HCOOH* → HCO* + OH* on Mo(321) by rev-vdW-DF2 (remark: not checked against measurements) -> ΔE_rxn (species adsorbed separately) -1.83 eV
the reaction O2* → 2 O* on Rh(111) precovered with 1.3 acac per nm², 1.57 nm² cell, acac: acetylacetonate by rev-vdW-DF2 (remark: not checked against measurements) -> ΔE_rxn (species adsorbed separately) -2.65 eV
splitting of AlH(CH₃)₂F* into AlH(CH₃)F* + CH₃* on the mixed aluminum/iridium-terminated IrAl(110) surface by RPBE//rev-vdW-DF2 (remark: this method puts whole depositions too far uphill; a bond is so stretched that an adsorbate may be little more than its pieces) -> ΔE_rxn (species adsorbed separately) -0.44 eV
amorphous SiO₂ film surface with an areal OH density of 4.1/nm², reaction [C2H3O2]* + Hf(OiPr)4 → OiPr* + [C2H3O2]Hf(OiPr)3 (Hf(OiPr)4 = tetraisopropoxohafnium) at a full inhibitor layer of acetic acid (bound by AcOH + OH* → C2H3O2* + H2O; 3.4 per nm²), supercell area of 1.45 nm² by ωB97M-V//r2SCAN+rVV10 (remark: not checked against measurements; one patch of a glass that a learned potential made; the slab has a lower form) -> ΔE, separated reactants → adsorbed products -1.71 eV, ΔE_rxn (separated reactants → separated products) -0.27 eV
dissociation step *CH₂C → *CH₂ + *C on the (0001) facet of Ru by r2SCAN+rVV10//rev-vdW-DF2 (remark: not checked against measurements) -> ΔE_rxn (species adsorbed separately) 0.07 eV
phosphosilicate glass with one P to eight Si (modelled as Si32P4O74), reaction Si-O + HBr → Si-Br + H-O of one molecule with one Si-O bond, at one 1.63 Å bond picked for a low product, with the attacked Si bonded to 4 O, and the leaving O to 2 Si at an angle of 137° to the bond by r2SCAN+rVV10 (remark: this method missed its lab check on reaction energies; the glass is a bond-switching model) -> energy of the product minus that of the free molecule plus the empty glass -0.17 eV
model ruthenium native oxide, disordered RuO₂ on Ru(0001), OH density 3.8 per nm², reaction MoCl5 → MoCl4* + Cl*, supercell area of 1.57 nm² by r2SCAN+rVV10 (remark: not checked against measurements; one patch of a glass that a learned potential made; other bonds change too) -> ΔE, separated reactants → adsorbed products -2.77 eV
the reaction W(CH3C(CH2)(CH3)N)* → W* + CH3C(CH2)(CH3)N* on Si-terminated tetragonal WSi2(112) by optB88-vdW//rev-vdW-DF2 (remark: this method puts whole depositions too far uphill) -> ΔE_rxn (species adsorbed separately) 0.51 eV